As1 Ga1 Ge1 La1 O2 Y1 Zn1 (R3m)
functional: r2SCAN+rVV10
formation energy: -1.92 eV per atom

C1 N4 Si2 (C2)
functional: r2SCAN+rVV10
formation energy: -0.81 eV per atom

TlBa4Pb2InO12 (R-3)
functional: r2SCAN+rVV10
formation energy: -1.90 eV per atom

B1 MgTe
functional: r2SCANh
formation energy: -1.03 eV per atom
measured: MgTe (wurtzite (B4), P63mc): formation enthalpy = -208 kJ/mol (298 K)

C1 Li2 O2 Sc1 Y1 (R3m)
functional: r²SCAN
formation energy: -1.97 eV per atom

GeTe2 (P-3m1)
functional: PBEsol
formation energy: 0.00 eV per atom

ZnAl4ON4 (R3m)
functional: r²SCAN
formation energy: -1.61 eV per atom

ordered Ba$_4$Sr$_{0.5}$Ca$_{0.5}$TiNb$_2$O$_{12}$ (R$\bar{3}$m)
functional: r²SCAN
formation energy: -3.25 eV per atom

Au1 Sb1 Te1 (C2/c)
functional: r2SCAN+rVV10
formation energy: -0.12 eV per atom

C3 S5 Sc8 (R$\bar{3}$m)
functional: r²SCAN
formation energy: -1.71 eV per atom

Rh1 Sn1 (P2$_1$3)
functional: r²SCAN
formation energy: -0.46 eV per atom

ThOSe (P4/nmm)
functional: r2SCAN+rVV10
formation energy: -3.27 eV per atom

La2Si2As2P3H (P21)
functional: r²SCAN
formation energy: -0.84 eV per atom

In1 Ti1 Zn2 (P4/mmm)
functional: r²SCAN
formation energy: -0.23 eV per atom

Ag2 N1 Pd1 V2 (P$\bar{3}$m1)
functional: r²SCAN
formation energy: -0.54 eV per atom

O1 V8 (P4$_2$/mnm)
functional: r²SCAN
formation energy: -0.55 eV per atom

Nd2 O9 Zr3 (P$\bar{1}$)
functional: HSEsol
formation energy: -3.65 eV per atom

As1 La1 S3 (P2$_1$/m)
functional: r2SCANh
formation energy: -1.36 eV per atom

F4 O2 Rb2 W1 (P2$_1$/m)
functional: r²SCAN
formation energy: -2.89 eV per atom

Ga3 K1 P4 Zn1 (R3m)
functional: r²SCAN
formation energy: -0.47 eV per atom

ordered CuInTe$_{0.5}$S$_{1.5}$ (C2)
functional: r2SCAN+rVV10
formation energy: -0.54 eV per atom

Cu2 O3 (Fdd2)
functional: r²SCAN
formation energy: -0.55 eV per atom

Al3 B6 Mn5 Ru1 (Amm2)
functional: r²SCAN
formation energy: -0.40 eV per atom

ordered Ge$_{0.25}$Si$_{0.75}$ (Pna2$_1$)
functional: r²SCAN
formation energy: 0.02 eV per atom

Nb1 Si1 Tc1 (P$\bar{6}$2m)
functional: r²SCAN
formation energy: -0.68 eV per atom

Ag2 Se4 Si1 Sr1 (I$\bar{4}$2m)
functional: revTPSS
formation energy: -0.73 eV per atom

Bi2 Mn2 O7 (Fd$\bar{3}$m)
functional: r2SCAN+U
formation energy: -1.60 eV per atom

Al2 Mo1 Si4 W2 (C222)
functional: r²SCAN
formation energy: -0.33 eV per atom

Cu2InBS4 (I-4)
functional: HSE06
formation energy: -0.53 eV per atom

As2 Mg1 Se4 (C2/m)
functional: r²SCAN
formation energy: -0.50 eV per atom

Cu2InSbS4 (Cmc21)
functional: r2SCAN+rVV10
formation energy: -0.45 eV per atom

Hf3 O8 Pb1 (P$\bar{4}$m2)
functional: HSE06
formation energy: -2.88 eV per atom